{"formula": "Ta5Nb5Rh2", "sg": "C2/m", "xc": "r2SCAN", "bare intraband plasma frequency ħω_p [eV]": 3.77, "unscreened plasma energy (minimum over polarisation directions) [eV]": 3.56, "lowest plasmon energy [eV]": 21.83, "localized surface plasmon resonance quality factor −ε_1/ε_2 at 633 nm": 0.43, "solar energy absorption of an opaque layer [%]": 32, "visible light transmittance of a 10 nm film [%]": 17}